According to HSE06, BaK2Mo2O8 (R-3m) (uniaxial strain ∥ [1-100]: -1%) has a calculated band-gap energy of 6.0 eV.
At the HISS level, B2InP2Sb (P3m1) (remark: doubtful) shows a calculated band-gap energy of 0.6 eV.
According to r²SCAN, ZrTiZn4 (F-43m) (+1.5% biaxial strain in the (001) plane) has a calculated band-gap energy of 0.0 eV.
According to GW (G0W0 from r2SCAN), MnNa2SnTe4 (P-4) has a calculated band-gap energy of 1.6 eV.
At the HSE06 level, stannite CdCu2GeTe4 ([001] axis strained by +1.6%, remaining dimensions unchanged) shows a calculated band-gap energy of 0.7 eV.
At the PBEsol level, Nb2Tl (I4/mmm) shows a calculated band-gap energy of 0.0 eV.
At the optB86b-vdW level, CsRbPb2Br6 (Pmn21) shows a calculated band-gap energy of 2.8 eV.
According to HSE06, Al3NP2 (P3m1) (-1% biaxial strain in the (0001) plane) has a calculated band-gap energy of 0.8 eV.